Task: estimate the HSE06 result for Mn3Ir2Pt10Ga [P4mm] (middle pair).
Answer: density of electronic states g(E) within roughly 0.4 eV on either side of the Fermi level 0.493 states/eV per atom, spin polarisation of the electronic states near the Fermi level 11.37 %, total spin moment m_s of the cell 13.91 Bohr magnetons and largest local magnetic moment (spin contribution) 4.350 Bohr magnetons

Task: estimate the PBEsol result for a neutral Zr-on-In antisite defect in Zr3InN2 [P63/mmc, no. 194] (36-atom supercell, referenced to the pure elements).
Answer: formation energy E_f 0.81 eV

Task: estimate the r2SCAN result for a neutral La vacancy in La2RuPt3As4 [P-4m2] (30-atom cell).
Answer: average outward breathing displacement of the defect's nearest neighbours -0.014 angstrom and largest host-atom relaxation distance 0.085 angstrom

Task: estimate the r2SCAN result for a (0001)-oriented slab of TaNi3 (roughly 13 Å in thickness, outermost Ni sites occupied by Fe).
Answer: magnetic moment per atom 0.45 Bohr magnetons per atom

Task: estimate the PBEsol result for Pt4Ag2Se7S [C2, no. 5] (small pair separation).
Answer: density of electronic states g(E) within roughly 0.4 eV on either side of the Fermi level 0.448 states/eV per atom and pair interaction energy (negative = attractive) -0.028 eV

Q: What does r2SCAN give for Ti3MoAl2 [P-3m1, no. 164]?
A: The lattice parameter along the a axis is 4.476 angstrom and the length of lattice vector c is 5.511 angstrom.

Task: estimate the r2SCAN result for Si substituting for Ga in In3GaP2Sb2 [P1] (1 in 4).
Answer: substitutional energy 1.27 eV

Task: estimate the LDA result for Tl2ZnSiTe4 [I-42m].
Answer: hole effective mass m_h* harmonically averaged over directions 0.540 m_e